DFT results

Task: estimate the optB88-vdW//rev-vdW-DF2 result for CH3C(CH2)OH adsorbed on Al/Ru-terminated RuAl(110) (remark: the same calculation in rev-vdW-DF2 missed its lab check on binding energies).
Answer: harmonic free energy of adsorption at 10 Pa (200 °C) 0.02 eV, harmonic free energy of adsorption at 10 Pa (300 °C) 0.31 eV and harmonic free energy of adsorption at 10 Pa (400 °C) 0.59 eV

Task: estimate the rev-vdW-DF2 result for Al(hfac)(CH3)2 adsorbed on Al/Cu-terminated η2-CuAl(001) (axes b < c < a) (hfac: hexafluoroacetylacetonate) (remark: this method missed its lab check on binding energies).
Answer: harmonic free energy of adsorption at 10 Pa (200 °C) -1.20 eV, harmonic free energy of adsorption at 10 Pa (300 °C) -0.86 eV and harmonic free energy of adsorption at 10 Pa (400 °C) -0.53 eV

Task: estimate the optB88-vdW//rev-vdW-DF2 result for AlH2(iPr-amd) adsorbed on Al/Cu-terminated θ-CuAl2(101) (iPr-amd: N,N'-diisopropylacetamidinate) (remark: the same calculation in rev-vdW-DF2 missed its lab check on binding energies).
Answer: harmonic free energy of adsorption at 10 Pa (200 °C) 0.09 eV, harmonic free energy of adsorption at 10 Pa (300 °C) 0.40 eV and harmonic free energy of adsorption at 10 Pa (400 °C) 0.70 eV

Task: estimate the optB88-vdW//rev-vdW-DF2 result for BH₂I on Mo(111) (remark: the same calculation in rev-vdW-DF2 missed its lab check on binding energies; some starts fell apart, so it may be short-lived).
Answer: harmonic free energy of adsorption at 10 Pa (200 °C) 0.46 eV, harmonic free energy of adsorption at 10 Pa (300 °C) 0.69 eV and harmonic free energy of adsorption at 10 Pa (400 °C) 0.90 eV

Q: What does rev-vdW-DF2 give for HBr(ads) on HfSi(210) (Si-term., b < c < a) (remark: this method missed its lab check on binding energies)?
A: The harmonic free energy of adsorption at 10 Pa (200 °C) is 0.46 eV, the harmonic free energy of adsorption at 10 Pa (300 °C) is 0.67 eV and the harmonic free energy of adsorption at 10 Pa (400 °C) is 0.88 eV.

Q: What does RPBE//rev-vdW-DF2 give for adsorbed AlHI₂ on Al-terminated Ni₂Al₃(101̄1) (remark: the same calculation in rev-vdW-DF2 missed its lab check on binding energies)?
A: The harmonic free energy of adsorption at 10 Pa (200 °C) is -0.54 eV, the harmonic free energy of adsorption at 10 Pa (300 °C) is -0.28 eV and the harmonic free energy of adsorption at 10 Pa (400 °C) is -0.01 eV.

Q: What does rev-vdW-DF2 give for cod adsorbed on Ir(100) (cod: 1,5-cyclooctadiene) (remark: this method missed its lab check on binding energies)?
A: The harmonic free energy of adsorption at 10 Pa (200 °C) is -1.43 eV, the harmonic free energy of adsorption at 10 Pa (300 °C) is -1.13 eV and the harmonic free energy of adsorption at 10 Pa (400 °C) is -0.83 eV.

Task: estimate the optB88-vdW//rev-vdW-DF2 result for ZrBr₃ on Al-terminated D0₂₃-ZrAl₃(110) (remark: the same calculation in rev-vdW-DF2 missed its lab check on binding energies).
Answer: harmonic free energy of adsorption at 10 Pa (200 °C) -1.63 eV, harmonic free energy of adsorption at 10 Pa (300 °C) -1.35 eV and harmonic free energy of adsorption at 10 Pa (400 °C) -1.07 eV

Task: estimate the rev-vdW-DF2 result for SiHF₃ on Co/Si-terminated CoSi₂(110) (remark: this method missed its lab check on binding energies).
Answer: harmonic free energy of adsorption at 10 Pa (200 °C) 0.88 eV, harmonic free energy of adsorption at 10 Pa (300 °C) 1.09 eV and harmonic free energy of adsorption at 10 Pa (400 °C) 1.30 eV

Task: estimate the RPBE//rev-vdW-DF2 result for CH₂CHCHCH₂ on Hf/N-terminated HfN(100) (remark: the same calculation in rev-vdW-DF2 missed its lab check on binding energies).
Answer: harmonic free energy of adsorption at 10 Pa (200 °C) -0.14 eV, harmonic free energy of adsorption at 10 Pa (300 °C) 0.14 eV and harmonic free energy of adsorption at 10 Pa (400 °C) 0.41 eV

Task: estimate the optB88-vdW//rev-vdW-DF2 result for SiCl3OCH3 adsorbed on Si-terminated ZrSi2(021) (axes c < a < b) (remark: the same calculation in rev-vdW-DF2 missed its lab check on binding energies; an adsorbed state has a lower form, perhaps behind a barrier).
Answer: harmonic free energy of adsorption at 10 Pa (200 °C) 0.71 eV, harmonic free energy of adsorption at 10 Pa (300 °C) 0.97 eV and harmonic free energy of adsorption at 10 Pa (400 °C) 1.22 eV

Task: estimate the rev-vdW-DF2 result for Sc(Me-amd)3 adsorbed on Al/Sc-terminated Al3Sc(111) (Me-amd: N,N'-dimethylacetamidinate) (remark: this method missed its lab check on binding energies).
Answer: harmonic free energy of adsorption at 10 Pa (300 °C) -0.39 eV and harmonic free energy of adsorption at 10 Pa (400 °C) -0.02 eV